First-principles data

compound	space group	case	theory	result
Al5CoY	#123	same cell size and shape as ScCoAl5	HSE12s+SOC	theoretical bandgap energy 0.00 eV
AlCo3Mn2	#65	-	DFT (PBEsol)	softest optical mode frequency at q = 0 (negative if unstable) 146.9 cm⁻¹
ZnCu2SiSe2Te2	#42	-	PET-MAD-S 1.6+D3(BJ) (machine-learned potential)	shear modulus (VRH average) 27.33 GPa; Hill-averaged Young's modulus 71.66 GPa; ω_max(Γ) of the simulation cell 372.9 cm⁻¹; Poisson's ratio (Voigt–Reuss–Hill average) 0.311; polycrystalline longitudinal sound velocity 4.208 km/s; S-wave velocity of the polycrystalline material 2.204 km/s
stannite-type copper zinc germanium sulfide	-	(001) biaxial strain, ε = -1.5%	DFT-LDA	softest optical mode frequency at q = 0 (negative if unstable) 83.34 cm⁻¹